B6LaY2 [R-3m] (+2% biaxial strain in the (0001) plane) was studied in HSE06, where its DOS within ~0.2 eV of EF equals 0.322 states/eV per atom. Within r2SCAN, As5Cu4Y2 [I4/mmm] (+0.8% uniaxial strain along [110]) is found to have a DOS within ~0.4 eV of EF of 0.299 states/eV per atom, a strain-induced change in total energy of 0.453 meV atom⁻¹ and a uniaxial stress (tension positive) of 0.875 GPa. Within HSE06, NaNbO3 [Pm-3m] (at 8 GPa) (remark: without LO-TO splitting) is found to have a highest Γ-point phonon frequency of 588 cm^-1. Within PBEsol+DMFT, FeIr2Zn [P4/mmm] (+1% biaxial strain in the (001) plane) is found to have a highest long-lived on-site d-electron moment in the paramagnetic (PM) phase of 1.496 Bohr magnetons, an instantaneous d-shell moment (maximum over sites) of 2.232 Bohr magnetons and a quasiparticle mass enhancement of 2.764. ordered Ga0.2Al0.8N [Imm2] was studied in PET-OMAD-S (machine-learned potential), where its lowest zone-centre optic mode frequency (negative when imaginary) equals 152.7 cm^-1. Within PET-OMat-S (machine-learned potential), AlCo4Ti5 [P4/mmm] (-2% biaxial strain in the (110) plane) is found to have a strain-induced change in total energy of 7.963 meV atom⁻¹ and an average in-plane stress (tensile positive) of -4.732 GPa. Within HSE12, AgAlCu2Ni12 [P-1] (+3% biaxial strain in the (010) plane) is found to have a total magnetic moment per atom of 0.68 Bohr magnetons per atom. Within r2SCAN, Ti3MoCo2Si2Ge [Pm] is found to have an atomic volume of 13.7 Å3/atom.